With r2SCAN meta-GGA, we obtain for ZnSeO3 (R-3) an electronic permittivity by r2SCAN of 3.63.
With r2SCAN meta-GGA, we obtain for InCl (Pnma) an electronic permittivity by r2SCAN of 6.38.
With r2SCAN meta-GGA, we obtain for ZnIn2Br4 (P42/mcm) an electronic permittivity by r2SCAN of 4.76.
With r2SCAN meta-GGA, we obtain for YPaBr8 (I-4) an electronic permittivity by r2SCAN of 5.30.
With r2SCAN meta-GGA, we obtain for monoclinic Y2O3 (C2/m) an electronic permittivity by r2SCAN of 4.03. Measurements on Y2O3 (Ia-3) find an electronic permittivity of 3.7 (from n squared).
With r2SCAN meta-GGA, we obtain for BaAlBO4 (P31c) an electronic permittivity by r2SCAN of 3.02.
Calculations on NbI2Br2 (C2/m) with r2SCAN meta-GGA yield an electronic permittivity by r2SCAN of 6.85.
Calculations on Cs2KAs (P63/mmc) with r2SCAN meta-GGA yield an electronic permittivity by r2SCAN of 6.63.
With r2SCAN meta-GGA, we obtain for Lu3TaO7 (C2221) an electronic permittivity by r2SCAN of 4.29.
With r2SCAN meta-GGA, we obtain for wolframite-type GaNbO4 an electronic permittivity by r2SCAN of 5.03.
With r2SCAN meta-GGA, we obtain for ScHCl2 (P63/mmc) an electronic permittivity by r2SCAN of 4.40.
With r2SCAN meta-GGA, we obtain for B2 CsAu an electronic permittivity by r2SCAN of 5.33.